Computed values

Mg in fcc Al at the Σ = 11 symmetric tilt boundary, GB plane (113), rotation axis [1-10], solute on the most highly compressed Al site, 0.93 nm² of boundary per solute atom / DFT-r2SCAN (remark: this method missed its lab check) / impurity segregation energy with respect to the substitutional position in bulk Al (negative = attractive) 0.01 eV
Cu at the coincidence interface of Al(111) with Al2-terminated α-Al2O3(0001), solute coverage 1 atom per 0.83 nm², 3:1 coincidence cell, 30° rotation, Al2O3 strained 2.8% and 2.8% / DFT-PBEsol (remark: not checked against measurements; an idealized interface, with no sites tried inside the Al2O3; the interface's composition is only metastable) / segregation energy at the most stable site, relative to a substitutional site in bulk Al (negative = favorable segregation) -0.10 eV